Ba2MnMoO6 (P4/mmm)
functional: r²SCAN
energy of formation: -2.7 eV per atom

NiIn2O4 (Imma)
functional: HSE
largest spin moment on one atom: 1.717 μB

Co4CuNiAl2 (Cmmm)
functional: MACE-MPA-0 (machine-learned potential)
shear modulus (Hill average): 63.84 GPa
Young's modulus (Hill average): 169.5 GPa
Poisson's ratio (Hill average): 0.327
longitudinal speed of sound in a polycrystal: 5.785 km/s
transverse speed of sound in a polycrystal: 2.931 km/s
elastic Debye temperature: 433.3 K

ordered Si0.5Ge0.5O2 (I-4), [100]–[001] shear strain: +3.6%
functional: HSE
remark: doubtful: two programs disagree under PBEsol
hole mass (harmonic mean over directions): 5.663 m_e